| Formula | Symmetry | System | Theory | Result |
|---|---|---|---|---|
| cubic perovskite rubidium magnesium fluoride | - | - | G0W0 with spin-orbit coupling | computed band gap 12.35 eV |
| Ru$_{2}$TaGe | Fm-3m | - | DFT (PBEsol) | density 13.07 g/cm³; states at Fermi level 1.35 per eV per atom |
| Li$_{3}$Sc$_{6}$Pt$_{4}$Sb$_{7}$ | R3 | - | HSE06 hybrid DFT | net moment 0.00 μB per atom |
| Hg2O | P-1 | temperature: 600, doping: 20 | a relaxation time of 10 fs in r²SCAN with spin-orbit coupling | peak power factor with electrons at 600 K for 10 fs 11.8 μW/(cm K²); peak power factor with holes at 600 K for 10 fs 76.9 μW/(cm K²) |
| KSn$_{3}$SbTe$_{5}$ | R3m | - | r2SCAN meta-GGA | computed least direct gap 0.38 eV |
| titanium dinitride (TiN$_{2}$) | I4/mcm | - | r2SCAN meta-GGA | density 5.10 g/cm³; cohesive energy 5.66 eV/atom; states at Fermi level 0.13 per eV per atom |
| LiAgTe | Pnma | - | HSE06 hybrid DFT | computed least direct gap 1.34 eV |
| ScAl$_{3}$O$_{3}$N$_{2}$ | P6$_{3}$/mmc | - | r2SCAN meta-GGA | computed band gap 3.44 eV |